Calculated properties

Calculations on an ordered monolayer of the amine C18H39N (R-NH2 → RNH2*, R = octadecyl) on bare CoSi2(111), ending in a Si-Co-Si trilayer with BEEF-vdW on rev-vdW-DF2 geometries (remark: not checked against measurements; a small difference, which magnifies errors; at one density or more, not every molecule is bonded to the surface) yield a differential reaction energy per molecule from 3.28 to 4.10 molecules/nm² (negative = favorable) of -0.9 eV and a differential reaction energy per molecule from 4.10 to 5.47 molecules/nm² (negative = favorable) of 5.5 eV.
Calculations on an In atom (bonded to 6 O; 3.93 Å from the defect) at an O vacancy (charge +2; the missing O was bonded to 3 In and 1 Ga; nearest metals In at 2.0 Å, In at 2.0 Å, Ga at 2.2 Å, In at 2.6 Å and Ga at 3.7 Å) in amorphous In-Ga mixed oxide with a molar In-to-Ga ratio of 3:1 with LAK on r2SCAN geometries (remark: such values missed their lab check, which had only other elements; a learned potential made the glass) yield a QCC C_Q for In-115 of 134 MHz.
With LAK on r2SCAN geometries, we obtain for an H atom (of a hydroxyl; nearest O at 0.999 and 1.66 Å; its O has Zn at 1.94 Å (which has 4 O), In at 2.06 Å (6 O)) at interstitial H (charge +1; as a hydroxyl; nearest metals Zn at 2.3 Å, Zn at 2.5 Å, In at 2.6 Å, In at 2.9 Å and Zn at 2.9 Å) in amorphous In-Zn mixed oxide with a molar In-to-Zn ratio of 1:3 (remark: such values missed their lab check, which had only other elements; a learned potential made the glass; includes a lasting rearrangement of the glass) a ²H quadrupolar coupling constant (C_Q) of 0.191 MHz and a η (EFG) of 0.09.
Calculations on a C atom (in C6H18N3Zr; bonded to 3 H and N; C-N 1.47 Å) of the adsorbed product of the step Zr(NMe2)4 → Zr(NMe2)3* + NMe2* on bare Ge(100) in the p(2×2) buckled-dimer reconstruction (coverage 0.78 per nm²) with r2SCAN+rVV10 (remark: the product may have lower forms) yield a r(C-H) of 1.10 Å and a vertical offset Δz from the highest non-H atom of the pre-adsorption surface of 1.1 Å.